DFT results

At the PBE level, the (110) surface of zinc-blende SiGe (F-43m) (4.0 Å film, hydrogen-capped) shows a distance between the slab's top and bottom atomic planes, not counting H of 1.928 Å and a d_min (non-H atoms only) of 2.404 Å.